TPSS predicts that HfZrTi2O8 [C2/m] has a calculated energy gap of 2.27 eV.

LDA gives CuAu-ordered InGaSb2 [P-4m2] a mean atomic volume of 30.7 Å³ per atom.

r²SCAN gives SrSi6N8 [Imm2] a calculated E<sub>g</sub> (direct) of 4.109 eV.

PBE predicts that TaGe [No. 194] has a crystal density of 9.447 g/cc, a mean nearest-neighbour (NN) spacing of 2.559 Å, a unit-cell edge length a of 4.484 Å, a lattice constant c of 5.119 Å and a mean distance d<sub>avg</sub> of the 4 nearest atoms from the Ta site of 2.574 Å.